1. Pd5CdAs (space group P4/mmm): DFT (PBEsol) cell volume per atom 15.8 Å³/atom